Computed values

## strontium magnesium silicide (SrMgSi2) in Pnma
DFT-r2SCAN results
3p-projected electron count per Si site in the occupied bands: 3.6
occupied Si 3p band center relative to the Fermi level: -3.13 eV

## Nb2VFe in P4/mmm
DFT-r2SCAN results
4d-projected electron count per Nb site in the occupied bands: 4.4
occupied Nb 4d band center relative to the Fermi level: -2.20 eV
3d-projected electron count per V site in the occupied bands: 3.9
occupied V 3d band center relative to the Fermi level: -1.42 eV
3d-projected electron count per Fe site in the occupied bands: 6.8
occupied Fe 3d band center relative to the Fermi level: -2.15 eV

## zinc cobalt selenide (ZnCo2Se4) in Fd-3m
DFT-r2SCAN results
3d-projected electron count per Zn site in the occupied bands: 10
band center ε_3d − E_VBM of occupied Zn states: -7.31 eV
3d-projected electron count per Co site in the occupied bands: 7.7
band center ε_3d − E_VBM of occupied Co states: -1.77 eV
4p-projected electron count per Se site in the occupied bands: 4.6
band center ε_4p − E_VBM of occupied Se states: -3.55 eV

## SrLa5Mg6 intermetallic in Immm
DFT-r2SCAN results
5d-projected electron count per La site in the occupied bands: 2.8
occupied La 5d band center relative to the Fermi level: -1.06 eV
4f-projected electron count per La site in the occupied bands: 0.1
occupied La 4f band center relative to the Fermi level: -0.59 eV

## Pd3PtCu intermetallic in P21/m
DFT-r2SCAN results
4d-projected electron count per Pd site in the occupied bands: 9.3
occupied Pd 4d band center relative to the Fermi level: -2.67 eV
5d-projected electron count per Pt site in the occupied bands: 9.0
occupied Pt 5d band center relative to the Fermi level: -3.12 eV
3d-projected electron count per Cu site in the occupied bands: 9.8
occupied Cu 3d band center relative to the Fermi level: -1.98 eV

## CrCmO4Cl in C2/m
DFT-r2SCAN results
3p-projected electron count per Cl site in the occupied bands: 5.4
band center ε_3p − E_VBM of occupied Cl states: -1.22 eV
2p-projected electron count per O site in the occupied bands: 4.6
band center ε_2p − E_VBM of occupied O states: -3.20 eV

## thallium strontium vanadium fluoride (Tl2SrV3F12) in C2/m
r²SCAN+U results
2p-projected electron count per F site in the occupied bands: 5.6
occupied F 2p band center relative to the Fermi level: -6.40 eV

## La2Ir3Al in R-3m
DFT-r2SCAN results
3p-projected electron count per Al site in the occupied bands: 2.1
occupied Al 3p band center relative to the Fermi level: -3.39 eV